DFT results

Crystal, Space group, System, Functional, Remark, Result
oxammite (C2H10N2O5), -, at 2 GPa, rVV10, -, lowest optical phonon at the zone centre (negative if imaginary) 68.46 cm⁻¹
mercuric tungstate, I41/a, -, MACE-MPA-0 (machine-learned potential), -, lowest optical phonon at the zone centre (negative if imaginary) 55.59 cm⁻¹
ScMnGa, P4/nmm, -, r2SCAN, doubtful, lowest optical phonon at the zone centre (negative if imaginary) 112.8 cm⁻¹
MgHg3S2Se2, R-3m, -, SevenNet-l3i5 (machine-learned potential), -, lowest optical phonon at the zone centre (negative if imaginary) -60.85 cm⁻¹
Sc5Ni, C2/m, -, PET-OMat-S (machine-learned potential), -, lowest optical phonon at the zone centre (negative if imaginary) 91.33 cm⁻¹
Ru3PtPdNi7, Fmmm, -, PET-OMat-S (machine-learned potential), -, lowest optical phonon at the zone centre (negative if imaginary) 47.23 cm⁻¹
Ru2CoAl4, R-3m, -, HSE06, -, lowest optical phonon at the zone centre (negative if imaginary) 115.6 cm⁻¹
InScB2N4, P3m1, -, r2SCAN, -, lowest optical phonon at the zone centre (negative if imaginary) -55.44 cm⁻¹; mean electronic relative permittivity 6.649; long-wavelength refractive index (mean over directions) 2.579
La5P4Sb, R-3m, -, SevenNet-l3i5 (machine-learned potential), -, lowest optical phonon at the zone centre (negative if imaginary) 50.02 cm⁻¹
NaRhSe2, R-3m, -, LDA, -, lowest optical phonon at the zone centre (negative if imaginary) 124.5 cm⁻¹
Ba3SiO, Imma, -, SG4, -, lowest optical phonon at the zone centre (negative if imaginary) 11.44 cm⁻¹
magnesium titanium trioxide, Cmcm, -, PBEsol, doubtful: two programs disagree under PBEsol, lowest optical phonon at the zone centre (negative if imaginary) -69.73 cm⁻¹
Na2MnF6, P-31m, -, PET-OMat-S (machine-learned potential), -, lowest optical phonon at the zone centre (negative if imaginary) 20.35 cm⁻¹
PNbO4, C2/c, -, PBEsol, -, lowest optical phonon at the zone centre (negative if imaginary) -42.93 cm⁻¹; mean electronic relative permittivity 5.519; onset of strong absorption (10 per μm) 2.341 eV; reflectance at 589 nm 24.23 %; refractive index at 589 nm 2.925; extinction coefficient at 589 nm 0.188
PbPtO4, I41md, -, PBEsol, -, lowest optical phonon at the zone centre (negative if imaginary) -125.5 cm⁻¹
SrCu2CdSb2, P-3m1, -, PET-MAD-S 1.6 (machine-learned potential), -, lowest optical phonon at the zone centre (negative if imaginary) 45.79 cm⁻¹